Computed values

| Compound | Case | Method | Calculated band gap [eV] |
|---|---|---|---|
| ordered TaAs0.5P0.5 | film, in (11-20) orientation,, roughly 10 Å in thickness, outermost As sites occupied by Si | HSE06 | 0.00 |